## reaction ZrCp2* → Zr(Cp)* + (Cp)* on Al-terminated D023-ZrAl3(110)
rev-vdW-DF2 results
remark: the saddle is mainly another motion than the bond's breaking
TS Zr···C distance (bond cleavage): 4.22 angstrom
imaginary frequency of the transition state (magnitude, rigid slab): 59 cm^-1
transition-state net Bader charge of the adsorbate: -0.09 e
zero-point energy correction to the forward activation energy: 0.00 eV